reduced-density amorphous InGaZnO4 (ρ = 5.24 g cm⁻³), O atom (bonded to 2 Ga and 1 Zn; to 2 Ga and 2 Zn without the defect; 2.44 Å from the defect) at an O vacancy holding two H (charge +2; as one H on metal and a hydroxyl; the missing O was bonded to 2 Ga and 1 Zn; nearest metals Ga at 1.7 Å, Ga at 1.9 Å, In at 4.0 Å, Ga at 4.0 Å and Zn at 4.2 Å)
functional: DFT (r2SCAN)
remark: not checked against measurements; a learned potential made the glass; without the cell's charged background, about 0.2 eV higher per unit of positive charge; with the core hole its sign may differ
initial-state O 1s core-level binding energy shift relative to the O average in the defect-free film: 0.45 eV
initial-state ΔBE(O 1s) vs. the same atom without the defect: 0.10 eV

α-quartz SiO2, pair made of H at an interstitial site and an As substitutional on Si, charge 0, atom: Si with 4 O at 1.60 to 1.63 Å, 2.2 Å from the defect
functional: DFT (r2SCAN)
ground-state Bader charge of Si: 3.22 e
shift in the QTAIM atomic charge of Si from its value in the defect-free crystal: -0.01 e

P at the symmetric Σ7 [-111] tilt grain boundary on the (321) plane in bcc Mo, areal solute density 1/0.93 nm⁻²
functional: DFT (r2SCAN)
remark: only its sign was checked against measurements
Rice-Wang change in work of separation per solute atom, solute at its most stable site on either fracture surface (negative if embrittling): -1.11 eV
work of separation with solute minus that without, per area (solute at the most stable site of either fracture surface): -0.19 J m-2

bare m-HfO2(001) surface, surface Hf atom (bonded to 6 O; 0.9 Å below the adsorbate-free surface's top heavy atom) beside reacted SiMe3Cl (split into C3H9Si (on O) and Cl (on Hf)), adsorbate coverage of 0.95 per nm²
functional: HSE06 ΔSCF on r2SCAN+rVV10 geometries
remark: its lab check passed, but had no case like this; the surface is metastable, as it has a lower form; other products may be lower; less sure for a transition metal in a compound
Hf 4f7/2 binding energy shift relative to the substrate peak: 0.02 eV

Ru(0001) with 6.0 Cl/nm² on the terrace, etch step *RuOCl2 + *Cl → RuOCl3(g) (the Ru is an adatom, and takes Cl from the terrace), cell area 1.01 nm²
functional: r2SCAN+rVV10
remark: a structure isn't fully relaxed
TS Bader partial charge on the reacting Cl atom: -0.46 e

H/Si(110) (1 ML, one H on each top Si), surface Si atom (bonded to 3 Si, and to Hf of the adsorbate; 0.1 Å above the adsorbate-free surface's top heavy atom) beside the adsorbed product of the step Si-H* + HfCl4 → Si-HfCl3* + HCl, adsorbate coverage of 0.80 per nm²
functional: PBEsol ΔSCF on r2SCAN+rVV10 geometries
remark: its lab check passed, but had no case like this; the product may have lower forms
Si 2p3/2 BE (vs. E_vac of the adsorbate-free surface, one-point calibration to experiment): 103.86 eV
Si 2p3/2 binding energy shift relative to the substrate peak: -0.17 eV